Computed values

r²SCAN+rVV10 predicts that a (11-20)-oriented surface of IrNi3 (#166) (5.2 Å thick film) has a mean density of states in a window of roughly ±0.2 eV centred on EF of 1.108 states/eV per atom, a spin polarisation of the electronic states near the Fermi level of -51.00 % and a largest local magnetic moment (spin contribution) of 1.031 μB.
DFT-LDA predicts that a (110)-oriented surface of chalcopyrite copper indium diselenide (#122) (6.1 Å thick film) has a CBM depth below vacuum of 4.73 eV. As measured, CuInSe2 (chalcopyrite, I-42d) has an electron affinity of 4.58 eV (300 K).
DFT (PBE) predicts that ScAlN2 (P4/mmm) has a unit-cell edge length a of 3.058 Å, a lattice parameter c of 4.343 Å, a density of 4.086 g cm⁻³, an average nearest-neighbor distance ⟨dNN⟩ of 2.162 Å and a shortest interatomic distance d_min of 2.162 Å.
DFT (PBE) gives neutral antisite arsenic on the aluminum sublattice in InAlBAs3 (#156) (24-atom host supercell) a mean density of states in a window of roughly ±0.4 eV centred on EF of 0.172 states/eV per atom.
r2SCAN meta-GGA predicts that Ta2NbN3 (#155) has an atomic volume of 10.8 Å3/atom.
r2SCAN meta-GGA gives a (110)-oriented surface of zircon-type lutetium orthovanadate (7.5 Å thick film) a valence band maximum below the vacuum level of 7.87 eV.
DFT-LDA predicts that a (11-20)-oriented surface of ordered In0.2Ga0.4Al0.4Sb (#160) (8.8 Å thick film) has a CBM depth below vacuum of 4.17 eV.
DFT (PBEsol) predicts that Pb2CGe (#160) has a unit-cell edge length a of 4.047 Å, a lattice parameter c of 20.96 Å, a density of 8.362 g cm⁻³, an average nearest-neighbor distance ⟨dNN⟩ of 2.414 Å and a shortest interatomic distance d_min of 2.283 Å.
MACE-MPA-0 (machine-learned potential) gives NaCu4S4 (#164) an atomic volume of 17.4 Å3/atom.
PET-MAD-S 1.6 (machine-learned potential) predicts that ordered Sn0.5Ge0.5BiSbTe4 (#12) (remark: doubtful: the cell and its end members may not have kept one structure) has an excess enthalpy over a mechanical mixture of C2/m GeBiSbTe4 and C2/m SnBiSbTe4 of 1.793 meV per atom.
DFT (PBE) gives the (11-20) surface of TiAl (P-6m2) (8.5 Å film) a vacuum work function of 3.26 eV.
PBE+rVV10L predicts that a neutral missing potassium atom in monoclinic KO3Cl (40-atom host supercell) has a net μ_spin per cell of 1 μB and a largest local magnetic moment (spin contribution) of 0.059 μB.
RPBE gives a (10-10)-oriented surface of α-zirconium (#194) (16.5 Å thick film) a vacuum work function of 3.69 eV. Measurements on Zr (P63/mmc) find a work function of 4.21 eV (polycrystal, thermionic).
DFT (PBEsol) gives a (110)-oriented surface of alpha-tin (H-terminated 4.6 Å slab) an E_surf with the bulk solid and H2 molecules as reference states of 0.458 J m⁻².
DFT (PBE) predicts that a (11-20)-oriented surface of CaHfO2F2 (#160) (3.7 Å thick film) (remark: doubtful) has a computed minimum direct band gap of 4.165 eV.
DFT-LDA predicts that a thin (001)-oriented layer of TiRuSi (slab thickness of about 7 Å, indexed in the ordered cell, Si atoms nearest the surface replaced with Al) has a computed E_gap of 0.00 eV.
DFT (PBEsol) gives a (10-10)-oriented surface of tungsten mononitride (#186) (7.5 Å thick film) a vacuum work function of 4.43 eV. Experiment gives WN (phase not stated) a work function of 5 eV.
HSE06 hybrid DFT predicts that a thin (110)-oriented layer of potassium fluoride (approx. thickness 11 Å, Na instead of the outermost K) has a valence band maximum below the vacuum level of 7.80 eV.
DFT (PBE) predicts that orthorhombic osmium diboride (#59) has a mean density of states in a window of roughly ±0.4 eV centred on EF of 0.228 states/eV per atom.
DFT (PBEsol) gives CoNiGeSi (#11) a shortest interatomic distance d_min of 2.277 Å.
MACE-MPA-0 (machine-learned potential) predicts that a (100)-oriented surface of Sr2HfSnO6 (#87) (8.5 Å thick film) has a surface energy σ of 1.19 J m⁻².
DFT (PBEsol) predicts that neutral antisite silicon on the germanium sublattice (site 3 of 4) in Ge2Si5 (#44) (28-atom host supercell) has a mean outward NN displacement Δr around the defect of -0.033 Å and a max. displacement of host atoms of 0.033 Å.
PET-OMat-S (machine-learned potential) predicts that the neutral lithium interstitial in GeSb2SeTe3 (#160) (vs. pure elements, 28 atoms/cell) (remark: doubtful: it includes the strain energy of another functional's geometry) has an E_f of -0.91 eV.
DFT-LDA predicts that a (001)-oriented surface of ordered Sc0.5In0.5N (#141) (9.1 Å thick film) has a valence band maximum below the vacuum level of 4.12 eV.
DFT-LDA predicts that a zinc-on-palladium substitution in La3Pd3As4 (#220) (16.7% Zn doping) has a mean density of states in a window of roughly ±0.4 eV centred on EF of 0.660 states/eV per atom.
r2SCAN meta-GGA gives the (010) surface of In2GaAl2P5 (Cm) (6.0 Å film) a valence band maximum below the vacuum level of 5.69 eV.
PET-OMat-S (machine-learned potential) gives YCo2Ge2 (I4/mmm) an enthalpy of formation of -0.61 eV per atom.
DFT (PBEsol) gives a (100)-oriented surface of VRh2Sn (#139) (8.0 Å thick film) a mean density of states in a window of roughly ±0.2 eV centred on EF of 1.103 states/eV per atom, a spin polarisation of the electronic states near the Fermi level of 19.32 % and a largest local magnetic moment (spin contribution) of 1.786 μB.
PET-MAD-S 1.6 (machine-learned potential) gives Cd3HgZn2Te6 (#1) an atomic volume of 32.8 Å3/atom.
MACE-MPA-0+D3(BJ) (machine-learned potential) predicts that Hf4TeSe6S (P3m1) has an atomic volume of 24.7 Å3/atom.
DFT (PBEsol) gives ordered VSn0.75Ge0.25H (#187) a density of 7.440 g cm⁻³, an average nearest-neighbor distance ⟨dNN⟩ of 2.131 Å, a unit-cell edge length a of 6.473 Å, a lattice parameter c of 3.915 Å, a mean nearest-neighbour (NN) distance of tin for a coordination number of 12 of 2.715 Å and a mean nearest-neighbour (NN) distance of germanium for a coordination number of 12 of 2.681 Å.
DFT-LDA predicts that GeIn2Te4 (#160) has an atomic volume of 28.5 Å3/atom.